tetragonal As2 Rh3 (space group P-4m2) / optPBE-vdW / density of states within about 0.4 eV of the Fermi level 0.632 states/eV per atom
monoclinic Ag1 Mg1 O6 Se2 (space group C2/m) / rMS-RPBEl / density of states within about 0.4 eV of the Fermi level 0.206 states/eV per atom